[r²SCAN] Sc2AgGa [#123], point defect Zn_Ga, 1 of 8 replaced: length of lattice vector a = 3.334 Å, c = 6.944 Å, average distance from the dopant site to its 8 nearest neighbors = 2.909 Å, volume change per atom = -0.063 %
[r²SCAN+rVV10] GeBi4Te7 [P-3m1], Ni substituting for Bi (site 2 of 2), 1 in 12: length of lattice vector a = 4.316 Å, c = 24.21 Å, average distance from the dopant site to its 6 nearest neighbors = 2.763 Å, volume change per atom = -2.861 %